a-SiO$_2$ with a surface OH coverage of 4.1 per nm², reaction [CHO2]* + Ru(EtCp)2 → EtCp* + [CHO2]Ru(EtCp) (Ru(EtCp)2 = bis(ethylcyclopentadienyl)ruthenium) at a full inhibitor layer of HCOOH (bound by HCOOH + OH* → CHO2* + H2O; 4.1 per nm²), 1.45 nm² surface unit cell, gas-phase pressure of 10 Pa / transition-state theory on HSE06-D3(BJ)//r2SCAN+rVV10 (remark: not checked against measurements; from a constrained structure, not a true saddle; one patch of a glass that a learned potential made; the slab has a lower form; with estimated vibrations) / Arrhenius activation energy E$_a$ with the adsorbed state as initial state, T = 250 °C: 3.73 eV / log10 of the rate constant from the adsorbed state in s⁻¹ at 250 °C: -24.9 / log k$_b$ (base 10, backward reaction, s⁻¹) at 250 °C: 1.3 / log10 of the reaction probability at 250 °C: -35.7